WMo2S6 in Cm, sheet, 2 layers | optB88-vdW (remark: doubtful) | ionization potential 5.54 eV
W2MoS3Se3 in Cm, sheet, 1 layer | r2SCAN+rVV10 (remark: doubtful) | ionization potential 5.52 eV